Calculated properties

crystal & symmetry & system & theory & EA [eV] \\
\hline
Ba3In2O6 & I4/mmm & (1 0 1) surface plane, 8.2 Å film & vdW-DF2 & 3.50 \\